r2SCAN+rVV10 gives a surface Si atom (bonded to 3 Si, and to Si of the adsorbate; 0.4 Å below the adsorbate-free surface's top heavy atom) beside intact adsorbed SiH2(NMe2)2 on unpassivated silicon (100) in the p(2×2) tilted-dimer structure (coverage 0.85 per nm²) (remark: partly dissociated, with a bond stretched by over 18%) a shortest bond length Si-Si of 2.32 Å, a longest bond length Si-Si of 2.40 Å and a bond length Si-Si (to the adsorbate) of 2.38 Å.